DFT results

second transition state in the aqueous cleavage of the Si-H bond of SiH3-H by F⁻ with NH4⁺, 3 further explicit waters, etchant at 1 mol/L, its parts already together, associative path; at this point: Si-H breaks and H transfer by ωB97M-V/SMD//B3LYP-D4 => Wiberg bond index of the Si–H bond to the leaving group 0.30, net atomic charge of the silicon centre from intrinsic atomic orbitals 0.93 e, partial charge on the leaving hydrogen from intrinsic atomic orbital analysis -0.22 e
the first transition state in the aqueous cleavage of the Si-H bond of Si-H at a corner of a ten-atom cage cut from silicon and capped with H, as on a (111) face (a cluster model of silicon) by water (helped by H3PO4), 3 further explicit waters, etchant at 1 mol/L, associative path; at this point: Si-O forms and H transfer by ωB97M-V/SMD//B3LYP-D4 => Wiberg bond index of the Si–H bond to the leaving group 0.64, net atomic charge of the silicon centre from intrinsic atomic orbitals 0.47 e, partial charge on the leaving hydrogen from intrinsic atomic orbital analysis -0.28 e, Wiberg bond order (WBO) of the forming silicon–oxygen bond 0.50
first transition state in the aqueous oxidation of the Si-H bond of SiH2(OH)-H by HO2⁻, 3 further explicit waters, etchant at 1 mol/L, multistep oxidation; at this point: Si-O forms by ωB97M-V/SMD//B3LYP-D4 => Wiberg bond index of the Si–H bond to the leaving group 0.88, net atomic charge of the silicon centre from intrinsic atomic orbitals 1.02 e, partial charge on the leaving hydrogen from intrinsic atomic orbital analysis -0.21 e, Wiberg bond order (WBO) of the forming silicon–oxygen bond 0.15
transition state in the aqueous oxidation of the Si-H bond of Si(SiH3)3-H (a cluster model of silicon) by H2O2, 3 further explicit waters, etchant at 1 mol/L, one-step oxidation; at this point: Si-O forms, H-O forms, Si-H breaks and O-O breaks by ωB97M-V/SMD//B3LYP-D4 => Wiberg bond index of the Si–H bond to the leaving group 0.70, net atomic charge of the silicon centre from intrinsic atomic orbitals 0.32 e, partial charge on the leaving hydrogen from intrinsic atomic orbital analysis -0.11 e, Wiberg bond order (WBO) of the forming silicon–oxygen bond 0.38